Computed values

1. orthorhombic sodium magnesium vanadium oxide NaMgVO$_4$ (No. 63): DFT (r2SCAN) net moment 0.00 μB per atom
2. orthorhombic intermetallic TiRe$_3$ (No. 71): DFT (r2SCAN) net moment 0.00 μB per atom
3. HfVGe (I4/mmm): DFT (r2SCAN) net moment 0.00 μB per atom
4. MnNi3Ge2 (P63/mmc): DFT (r2SCAN) net moment 0.00 μB per atom
5. orthorhombic silver cadmium gallium sulfide AgCd$_2$GaS$_4$ (No. 31): r2SCAN+rVV10 net moment 0.00 μB per atom
6. orthorhombic intermetallic Zr$_3$Cr$_2$Ga$_6$ (No. 59): DFT (r2SCAN) net moment 0.00 μB per atom
7. monoclinic GeHgS (No. 11): r2SCAN+rVV10 net moment 0.00 μB per atom
8. Ba2CoSi2O7 (C2/c): r2SCAN+U net moment 0.00 μB per atom
9. monoclinic strontium calcium aluminum oxide SrCaAl$_4$O$_8$ (No. 4): DFT (r2SCAN) net moment 0.00 μB per atom
10. cubic magnesium copper phosphide MgCuP (No. 216): DFT (r2SCAN) net moment 0.00 μB per atom
11. orthorhombic intermetallic Ti$_3$Zn$_2$Ga (No. 65): DFT (r2SCAN) net moment 0.00 μB per atom
12. GdH2 (Fm-3m): DFT (r2SCAN) net moment 0.00 μB per atom